Simulation summary

rev-vdW-DF2//r2SCAN+rVV10 predicts that the etch step CCl4(g) → CCl3 (near the surface, with no covalent bond to it) + Cl (on 3 Mo) (CCl4 breaking its C-Cl bond) on monolayer MoS2, with one top S in 16 missing (lateral cell area of 1.40 nm²) (remark: not checked against measurements; the path was followed in a higher electronic state) has a ΔE‡ relative to the adsorbed state of 0.31 eV, a ΔE_TS (relative to the separated reactants) of -0.07 eV, an activation barrier in the reverse direction of 0.44 eV and an effective barrier, defined as the largest rise from any state to a later state of 0.31 eV. B3LYP-D4/C-PCM with no outer waters predicts that aqueous C4H5O4⁻ (singlet, protonated at carboxyl O; ligand, in any protonation state: succinate) has a maximum harmonic frequency ω_max of 3696 1/cm. r²SCAN predicts that layered hexagonal (held flat) AlN with Yb on 16.7% of the cation sites (stress-free, one quasi-random Al40Yb8N48 cell) (remark: the same calculation in HSE06 missed its lab check; 4f levels left out) has a calculated band gap (counting any defect levels) of 2.80 eV. optB88-vdW//rev-vdW-DF2 predicts that the aluminum amidinate Al(iPr-amd)(C2H5) on the CoAl (110) surface terminated by aluminum and cobalt (iPr-amd: N,N'-diisopropylacetamidinate) (remark: the same calculation in rev-vdW-DF2 missed its lab check) has a ΔE_f [Al(s), CH4(g), NH3(g), H2(g) reference] of 4.64 eV.